Computed values

With DFT-PBEsol, we obtain for the (11-20) facet of CsLaTe2 (space group R3m) (film thickness 7.0 Å) a surface energy of 0.47 J/m².
With DFT-HSE06, we obtain for Cd substituting for Al in InAlPAs (space group P-4m2) (25% Cd) (remark: doubtful: the k-mesh, or the interpolation on it, may be too coarse) a calculated maximum gap around the Fermi energy of 1.288 eV.
With r2SCAN+SOC, we obtain for S substituting for As in AlB2PAs2 (space group Imm2) (1 in 18) an energy of substitution of 1.09 eV.
Calculations on Gd2CCl (space group R-3m) with DFT-PBEsol yield a DOS near E_F (about ±0.2 eV) of 0.449 states/eV per atom, an average v_F of 4.054 10⁵ m/s, a spin polarization near the Fermi level of -24.97 % and a maximum local spin moment of 6.940 μB.
With DFT-r2SCAN, we obtain for the (11-20) surface of BaZn2Sb2 (space group P-3m1) (4.5 Å film) an E_vac − E_CBM of 2.63 eV.
With DFT-HSE06, we obtain for Hf substituting for Zr (Hf_Zr) in ZrCu2Sn (space group P63/mmc) (1 in every 8 substituted) an energy of substitution of 0.37 eV.
With r2SCAN+D3(BJ)-ATM, we obtain for the (001) surface of Ti2TaNb8 (space group C2/m) (12.3 Å film) an E_vac − E_F of 3.68 eV.
With DFT-r2SCAN, we obtain for the (110) facet of ScAgZn2 (space group F-43m) (film thickness 4.5 Å) an E_vac − E_F of 4.07 eV.
With r2SCAN+rVV10, we obtain for the (110) facet of Ti3FeN (space group Cmcm) (film thickness 5.7 Å) an E_vac − E_F of 3.09 eV.
Calculations on Ti2Ni2Ga (space group P4/mbm) with DFT-HSE06 (remark: doubtful: it includes the strain energy of another functional's geometry) yield a formation energy from the elements of -0.50 eV atom⁻¹.
Calculations on ZrPdGe (space group Pnma) with DFT-PBEsol yield a formation energy from the elements of -0.98 eV atom⁻¹.
With HSE12s, we obtain for the (110) facet of VRh3Ga2 (space group P4/mmm) (film thickness 8.0 Å) (remark: doubtful: it includes the strain energy of another functional's geometry) a surface energy of 1.83 J/m².